Calculated properties

- C4H4FN3O (P21/c), at 6 GPa: rVV10 (remark: doubtful: the cell isn't fully relaxed) mean electron effective mass 2.79 electron masses
- Ge5Nb3Sn (C2), on the lattice of V3SnGe5: HISS+SOC density of states within about 0.2 eV of the Fermi level 0.301 states/eV per atom
- PbHg4SeTe4 (Imm2): r2SCAN mean electron effective mass 0.30 electron masses
- FeMnS2 (P-4m2): rev-vdW-DF2 (remark: doubtful; without LO-TO splitting) highest zone-center phonon frequency 389 cm⁻¹
- TeBr4 (tellurium(IV) bromide) (I4_1/amd): PBE0@PBE calculated band gap 3.91 eV
- Ba2GeO6Ti (P4/mmm): evGW0@PBEsol calculated band gap 4.19 eV
- Nb2O11SrTa2 (Cm): HSE06 calculated smallest direct gap 4.780 eV
- CuRh5 (P-3m1): HSE06 calculated band gap 0.00 eV